LaAgF4 [R-3m], (11-20) surface, 4.1 Å film by PBEsol+D3(BJ) -> E_vac − E_CBM 2.95 eV
indium monotelluride [P6₃/mmc], isolated sheet, 1 layer by PBEsol+D3 -> E_vac − E_CBM 3.70 eV
Tl [P63/mmc], (0001) surface, 5.6 Å film by DFT (PBEsol) (remark: doubtful: it includes the strain energy of another functional's geometry) -> surface energy γ 0.47 J m⁻²; vs experimental value: Tl (phase not stated): mean surface energy = 0.562 J/m² (525 to 559 K)
TiTaAl₄ [Amm2], (010) surface plane, 5.8 Å film by DFT (PBEsol) -> surface energy γ 1.97 J m⁻²
CoNi₄Al₅ [P4/mmm], (110) surface plane, 4.0 Å film by DFT (PBEsol) -> work function Φ 4.81 eV
ordered In₀.₅Al₀.₅N [Cm] by DFT (PBE) -> crystal density 5.375 g/cm3, average nearest-neighbor distance 1.969 Å, cell parameter a 12.41 Å, b-axis lattice constant 3.325 Å, cell length c 7.885 Å, ∠(a, c) of the conventional cell 104.8 degrees
ordered Ga₀.₂₅Al₀.₇₅As [P1], Si(Ga) defect, 1 in 4 by MACE-MPA-0 (machine-learned potential) -> ΔE_sub 0.72 eV
ordered Mg₀.₃₇₅Zn₀.₆₂₅O [Cm], neutral V(O) defect (site 4 of 6), 32-atom cell, from the pure elements by MACE-MPA-0+D3(BJ) (machine-learned potential) -> E_form 4.42 eV